Simulation summary

When N replacing B in hexagonal TiB$_2$ (site fraction 1/16) is calculated with r²SCAN, the N(E) within ~0.4 eV of E$_F$ is 0.250 states/eV per atom.
When neutral P on the Au site (4-fold site) in Au$_4$GeP$_{10}$ (R3m, no. 160) (30 atoms per supercell) is calculated with r²SCAN, the N(E) within ~0.4 eV of E$_F$ is 0.239 states/eV per atom.
When Ba$_4$Ge$_2$O (P2$_1$/m, no. 11) is calculated with r²SCAN, the N(E) within ~0.4 eV of E$_F$ is 0.289 states/eV per atom.
We ran HISS on a (110) slab of Zr$_2$PdAl (~11 Å thick, outermost Al replaced by Si) and found that its work function is 3.57 eV.